Q: What does HISS give for the PdNi2Al3(101) surface [P4/mmm] (13.8 Å film)?
A: The theoretical band gap is 0.0 eV.